First-principles data

gas-phase dissociative ionization e⁻ + TiCl(OMe)3 → TiCl(OMe)2⁺ + OCH3 + 2 e⁻ | PBE0-D3(BJ)//ωB97X-D3(BJ) (remark: not checked against measurements) | thermochemical threshold Eth(0 K): 11.18 eV
gas-phase dissociative ionization e⁻ + SiI(NMe2)3 → SiI(NMe2)2⁺ + NMe2 + 2 e⁻ | PBE0-D3(BJ)//ωB97X-D3(BJ) (remark: not checked against measurements) | thermochemical threshold Eth(0 K): 9.71 eV
reaction PdH₂(g) + e⁻ → PdH⁺(g) + H(g) + 2e⁻ | B2GP-PLYP-D3(BJ)//ωB97X-D3(BJ) (remark: not checked against measurements; a species has a lower, rearranged form) | thermochemical threshold Eth(0 K): 9.66 eV
the gas-phase ion-pair formation e⁻ + LaOCl → LaCl⁺ + O⁻ + e⁻ | B2GP-PLYP-D3(BJ)//ωB97X-D3(BJ) (remark: not checked against measurements) | thermochemical threshold Eth(0 K): 11.90 eV
gas-phase dissociative ionization e⁻ + Zn(OH)(acac) → Zn(acac)⁺ + OH + 2 e⁻, acac: acetylacetonato | B2GP-PLYP-D3(BJ)//ωB97X-D3(BJ) (remark: not checked against measurements) | thermochemical threshold Eth(0 K): 10.98 eV
gas-phase dissociative electron attachment e⁻ + Te2 → Te⁻ + Te, parent molecule: ditellurium | CCSD(T)//ωB97X-D3(BJ) (remark: not checked against measurements) | thermochemical threshold Eth(0 K): 0.37 eV
gas-phase dissociative electron attachment e⁻ + AsHEt → AsH + C2H5⁻ | PBE0-D3(BJ)//ωB97X-D3(BJ) (remark: not checked against measurements) | thermochemical threshold Eth(0 K): 2.76 eV
gas-phase ion-pair formation e⁻ + AlBr3(NHMe2) → AlBr2(NHMe2)⁺ + Br⁻ + e⁻ | PBE0-D3(BJ)//ωB97X-D3(BJ) (remark: not checked against measurements) | thermochemical threshold Eth(0 K): 7.15 eV
gas-phase dissociative ionization e⁻ + BCl2(NMe3) → BCl2 + NMe3⁺ + 2 e⁻ | ωB97M-V//ωB97X-D3(BJ) (remark: not checked against measurements) | thermochemical threshold Eth(0 K): 9.15 eV
gas-phase dissociative ionization e⁻ + SiH3CH2SiH2Me → SiH2Me + CH2SiH3⁺ (rearranged) + 2 e⁻, parent molecule: 1,3-disilabutane | CCSD(T)//ωB97X-D3(BJ) (remark: not checked against measurements) | thermochemical threshold Eth(0 K): 10.78 eV
the gas-phase dissociative electron attachment e⁻ + AlCl(SH) → Al(SH) + Cl⁻ | r²SCAN-D4//ωB97X-D3(BJ) (remark: not checked against measurements) | thermochemical threshold Eth(0 K): 0.07 eV
gas-phase dissociative electron attachment e⁻ + TeH(SiMe3) → TeH + SiMe3⁻ | r²SCAN-D4//ωB97X-D3(BJ) (remark: not checked against measurements) | thermochemical threshold Eth(0 K): 2.10 eV
dissociative electron ionisation of isolated Co(CO)(NO)(N₂) (products: Co(NO)(N₂), CO⁺, 2 e⁻) | PBE0-D3(BJ)//ωB97X-D3(BJ) (remark: not checked against measurements) | thermochemical threshold Eth(0 K): 15.48 eV
gas-phase dissociative ionization e⁻ + WO2(OEt)2 → WO(OEt)2 + O⁺ + 2 e⁻ | PBE0-D3(BJ)//ωB97X-D3(BJ) (remark: not checked against measurements) | thermochemical threshold Eth(0 K): 20.74 eV
the gas-phase dissociative ionization e⁻ + Ni(C2H4) → Ni⁺ + C2H4 + 2 e⁻ | B2GP-PLYP-D3(BJ)//ωB97X-D3(BJ) (remark: not checked against measurements) | thermochemical threshold Eth(0 K): 9.63 eV
gas-phase dissociative ionization e⁻ + NbO(OMe)3 → NbO(OMe)2 + OCH3⁺ (rearranged) + 2 e⁻ | r²SCAN-D4//ωB97X-D3(BJ) (remark: not checked against measurements) | thermochemical threshold Eth(0 K): 11.92 eV